A Fe_Ru center (next to 7 Ru and 6 Si) in orthorhombic Ru₅Si₃ (#55) (1 in 20) was studied in DFT (PBEsol), where its substitution energy E_sub equals 0.2 eV.